Calculated properties

## tBuNH2 adsorbed on hydroxylated monoclinic ZrO2(-111), with 4.5 bridging OH per nm², coverage 0.75 per nm², intact
r²SCAN+rVV10 results
shortest N(adsorbate)-Zr(surface) bond length: 2.44 Å
shortest N-H···O hydrogen bond length, from adsorbate H to acceptor O: 2.19 Å
largest change in C–N bond distance upon adsorption: 0.015 Å